DFT results

compound, theory, remark, "change in enthalpy on reaction, ΔH, at 298 K [eV]"
the reaction MoH2Cp2(g) + 10 O2(g) → Mo(s) + 10 CO2(g) + 6 H2(g), ωB97M(2) with measured sublimation enthalpies, the same calculation in ωB97M-V missed its lab check, -42.60
reaction RuOF4(g) + 4/3 BH3(g) → Ru(s) + 4/3 BF3(g) + H2(g) + H2O(g), ωB97M-V with measured sublimation enthalpies, this method missed its lab check, -12.25